We ran r²SCAN+rVV10 on NPtTi<sub>3</sub> (Cmcm, #63) and found that its median-to-maximum ratio of the plasma frequencies along the three principal axes is 0.86, its solar absorptance α<sub>s</sub> (flat surface) is 42 %, its light transmittance τ<sub>v</sub> of a layer of thickness 10 nm under daylight illumination is 23 %, its plasmonic quality factor −ε<sub>1</sub>/ε<sub>2</sub> at 1550 nm is 0.07, its reflectance at 1550 nm is 69 % and its polarised reflectance contrast ΔR at 1550 nm is 20 points.
When GaPt<sub>3</sub>Sc<sub>4</sub> (R-3m, #166) is calculated with DFT-r2SCAN, the median-to-maximum ratio of the plasma frequencies along the three principal axes is 1, the solar absorptance α<sub>s</sub> (flat surface) is 40 %, the light transmittance τ<sub>v</sub> of a layer of thickness 10 nm under daylight illumination is 50 %, the plasmonic quality factor −ε<sub>1</sub>/ε<sub>2</sub> at 633 nm is 0.49, the reflectance at 633 nm is 52 % and the polarised reflectance contrast ΔR at 633 nm is 2 points.
We ran DFT-r2SCAN on L12 trinickel silicide and found that its median-to-maximum ratio of the plasma frequencies along the three principal axes is 1, its solar absorptance α<sub>s</sub> (flat surface) is 34 %, its light transmittance τ<sub>v</sub> of a layer of thickness 10 nm under daylight illumination is 16.7 %, its plasmonic quality factor −ε<sub>1</sub>/ε<sub>2</sub> at 555 nm is 0.61, its reflectance at 555 nm is 69 % and its polarised reflectance contrast ΔR at 555 nm is 0 points.
We ran DFT-r2SCAN on W<sub>2</sub>Zr (Fd-3m, #227) and found that its median-to-maximum ratio of the plasma frequencies along the three principal axes is 1, its solar absorptance α<sub>s</sub> (flat surface) is 41 %, its light transmittance τ<sub>v</sub> of a layer of thickness 200 nm under daylight illumination is 0.00 %, its plasmonic quality factor −ε<sub>1</sub>/ε<sub>2</sub> at 555 nm is 0.00, its reflectance at 555 nm is 60 % and its polarised reflectance contrast ΔR at 555 nm is 0 points.
We ran DFT-r2SCAN on Rh2SnSi (Pmmn) and found that its median-to-maximum ratio of the plasma frequencies along the three principal axes is 0.92, its solar absorptance α<sub>s</sub> (flat surface) is 45 %, its light transmittance τ<sub>v</sub> of a layer of thickness 10 nm under daylight illumination is 33 %, its plasmonic quality factor −ε<sub>1</sub>/ε<sub>2</sub> at 633 nm is 0.08, its reflectance at 633 nm is 50 % and its polarised reflectance contrast ΔR at 633 nm is 33 points.
We ran DFT-r2SCAN on C14 Co<sub>2</sub>Mg (P6<sub>3</sub>/mmc, #194) and found that its median-to-maximum ratio of the plasma frequencies along the three principal axes is 1, its solar absorptance α<sub>s</sub> (flat surface) is 29 %, its light transmittance τ<sub>v</sub> of a layer of thickness 10 nm under daylight illumination is 24 %, its plasmonic quality factor −ε<sub>1</sub>/ε<sub>2</sub> at 633 nm is 0.54, its reflectance at 633 nm is 63 % and its polarised reflectance contrast ΔR at 633 nm is 4 points.
We ran DFT-r2SCAN on SmPdGa3 (I-4m2) and found that its median-to-maximum ratio of the plasma frequencies along the three principal axes is 0.87, its solar absorptance α<sub>s</sub> (flat surface) is 43 %, its light transmittance τ<sub>v</sub> of a layer of thickness 10 nm under daylight illumination is 29 %, its plasmonic quality factor −ε<sub>1</sub>/ε<sub>2</sub> at 300 nm is 0.13, its reflectance at 300 nm is 47 % and its polarised reflectance contrast ΔR at 300 nm is 1 points.
When InPd<sub>2</sub>Te (P-6m2, #187) is calculated with DFT-r2SCAN, the median-to-maximum ratio of the plasma frequencies along the three principal axes is 1, the solar absorptance α<sub>s</sub> (flat surface) is 43 %, the light transmittance τ<sub>v</sub> of a layer of thickness 10 nm under daylight illumination is 21 %, the plasmonic quality factor −ε<sub>1</sub>/ε<sub>2</sub> at 633 nm is 0.00, the reflectance at 633 nm is 54 % and the polarised reflectance contrast ΔR at 633 nm is 10 points.